Calculated properties

Within DFT-r2SCAN, VBe3 (P63/mmc, #194) is found to have a total magnetic moment per atom of 0.00 Bohr magnetons per atom. Within r2SCAN+rVV10, Rb2CuAlAs2 (Ibam) is found to have a total magnetic moment per atom of 0.00 Bohr magnetons per atom. Within DFT-r2SCAN, Rb3Y3Se4S2 (Cmcm, #63) is found to have a total magnetic moment per atom of 0.00 Bohr magnetons per atom. Ba4CuScHf2O9Se (P4/nmm) was studied in DFT-r2SCAN, where its total magnetic moment per atom equals 0.00 Bohr magnetons per atom. Within r2SCAN+rVV10, MgZrS3 (R-3, #148) is found to have a total magnetic moment per atom of 0.00 Bohr magnetons per atom. Li4Mn7O16 (R-3m, #166) was studied in r2SCAN+U (remark: the magnetic order is undecided), where its total magnetic moment per atom equals 0.11 Bohr magnetons per atom. Sr12Ta7IO32 (P1) was studied in DFT-HSE06, where its total magnetic moment per atom equals 0.00 Bohr magnetons per atom. NiAs-type PtSn (P63/mmc, #194) was studied in DFT-r2SCAN, where its total magnetic moment per atom equals 0.00 Bohr magnetons per atom. BaIn2SiSe2S4 (P31, #144) was studied in HSE06+D3, where its total magnetic moment per atom equals 0.00 Bohr magnetons per atom. Sc3B3NH (R-3m, #166) was studied in DFT-r2SCAN, where its total magnetic moment per atom equals 0.00 Bohr magnetons per atom. BaThAlAs3 (Pnma, #62) was studied in r2SCANh, where its total magnetic moment per atom equals 0.00 Bohr magnetons per atom. Li3VSe4 (P-43m, #215) was studied in r2SCAN+rVV10, where its total magnetic moment per atom equals 0.00 Bohr magnetons per atom.